Crystal	Case	Functional	Remark	Bader charge of O (ground state) [e]	Bader charge of O (with the core hole, counting its charge) [e]	Range of the initial-state O 1s shifts over the like atoms (highest less lowest) [eV]
(101) face of alpha-cristobalite SiO2 carrying 4.9 hydroxyls per square nanometre as single silanols	surface O atom (bonded to Si, and to La of the adsorbate; accepting an H bond from O; 0.3 Å below the adsorbate-free surface's top heavy atom; one of 2 alike) beside the adsorbed product of the step La-O-H* + Hf(NMe2)4 → La-O-Hf(NMe2)3* + HNMe2 (earlier: LaCp3 binds at O-H and loses Cp as CpH, then H2O replaces the grafted group's Cp with OH, releasing CpH (twice)), coverage = 0.61/nm2	r2SCAN on r2SCAN+rVV10 geometries	the product may have lower forms	-1.54	-0.87	0.10